Simulation summary

At the rev-vdW-DF2 level, ZnS (zinc sulfide) in Cmcm, orthorhombic (remark: doubtful: the gap is so narrow that the bands may be inverted) shows a hole effective mass (harmonic mean over directions) of 0.423 m₀. Experimentally, ZnS (phase not stated) has a hole mass of 0.58 m_e (300 K, zincblende and wurtzite not distinguished).
At the r2SCAN+rVV10 level, C34H16 in P21/c (-0.75% biaxial strain in the (001) plane) shows a hole effective mass (harmonic mean over directions) of 2.372 m₀, a strain energy Es of 0.066 meV per atom and an average in-plane normal stress (+ tensile, − compressive) of -0.171 GPa.
At the GGA-PBEsol level, Ca3WO6 (tricalcium tungstate) in P21/c, monoclinic (remark: doubtful) shows a hole effective mass (harmonic mean over directions) of 3.889 m₀.
At the rMS-RPBEl level, Cs2Sr2PAs in P4mm, tetragonal shows a hole effective mass (harmonic mean over directions) of 1.038 m₀.
According to r²SCAN, PbIn2Te4 in I422, tetragonal (lattice parameters set to BaIn2Te4 values) has a hole effective mass (harmonic mean over directions) of 0.383 m₀.
At the r2SCAN+D3(BJ) level, CBr2Se4 in Pna21, orthorhombic shows a hole effective mass (harmonic mean over directions) of 2.996 m₀.
According to r²SCAN, BaNiO2 in Cmcm (+2.4% biaxial strain in the (100) plane) (remark: doubtful) has a hole effective mass (harmonic mean over directions) of 1.500 m₀.
At the r²SCAN level, Al6PAs2Sb3 in Cm, monoclinic shows a hole effective mass (harmonic mean over directions) of 0.254 m₀.
According to r²SCAN, InAl3As2P2 in Pm, monoclinic (lattice parameters set to GaAl3As2P2 values) (remark: doubtful) has a hole effective mass (harmonic mean over directions) of 0.306 m₀.
According to LDA, C22H12S4 in P-1, triclinic (at 3 gigapascals) (remark: doubtful) has a hole effective mass (harmonic mean over directions) of 3.632 m₀.
At the r2SCAN+D3(BJ) level, Ge2S3Se in Pm, monoclinic shows a hole effective mass (harmonic mean over directions) of 0.501 m₀.
According to r2SCAN+D3(BJ)-ATM, C18H8N4O2 in C2/m, monoclinic (+2% strain along [100], no Poisson relaxation) (remark: doubtful) has a hole effective mass (harmonic mean over directions) of 1.980 m₀.
At the r2SCAN+D3(BJ) level, Al6GaP4As3 in R3m, rhombohedral (+1.6% isotropic strain within the (0001) plane) shows a hole effective mass (harmonic mean over directions) of 0.320 m₀.
At the GGA-PBEsol level, La4PdO8 in Cmmm (remark: doubtful) shows a hole effective mass (harmonic mean over directions) of 3.675 m₀.
At the GGA-PBEsol level, CdSbSe2Cl in C2/m, monoclinic (remark: doubtful) shows a hole effective mass (harmonic mean over directions) of 0.866 m₀.
At the GGA-PBEsol level, ilmenite-type calcium stannate ([0001], [1-100] shear strain component = +1.5%) (remark: doubtful) shows a hole effective mass (harmonic mean over directions) of 2.123 m₀.
According to LAK, Cs2PdS2 in Immm, orthorhombic (lattice parameters set to Cs2PdSe2 values) (remark: doubtful) has a hole effective mass (harmonic mean over directions) of 1.631 m₀.
At the HSE level, AuCdAlTe3 in Cm, monoclinic (remark: doubtful) shows a hole effective mass (harmonic mean over directions) of 0.185 m₀.
At the r²SCAN level, Ag2CuPO4 in P1, triclinic (uniaxial strain ε = +1.6% along [001]) shows a hole effective mass (harmonic mean over directions) of 2.700 m₀, a strain energy Es of 0.428 meV per atom and a σ_uniaxial (tensile > 0) of 0.888 GPa.
According to r²SCAN, InAl4P4As in I-4 has a hole effective mass (harmonic mean over directions) of 0.323 m₀, a Hill-averaged shear modulus GH of 46.94 GPa, a Hill Young's modulus EH of 118.6 GPa, a c11 of 136.2 GPa and a c12 of 51.59 GPa.
According to GGA-PBEsol, BaSrMgS2I2 in Cmmm, orthorhombic (remark: doubtful) has a hole effective mass (harmonic mean over directions) of 0.803 m₀.
At the r²SCAN level, CdZn5S6 in R3, rhombohedral (uniaxial strain ε = +3% along [11-20]) shows a hole effective mass (harmonic mean over directions) of 0.489 m₀, a strain energy Es of 4.759 meV per atom and a σ_uniaxial (tensile > 0) of 2.591 GPa.
At the SCAN+rVV10 level, Sc5AgS8 in F-43m, cubic shows a hole effective mass (harmonic mean over directions) of 0.889 m₀.
At the MS0 level, wurtzite MgTe in P63mc (-4.5% uniaxial strain along [11-20], other dimensions held) shows a hole effective mass (harmonic mean over directions) of 0.553 m₀, a strain energy Es of 13.15 meV per atom and a σ_uniaxial (tensile > 0) of -2.813 GPa.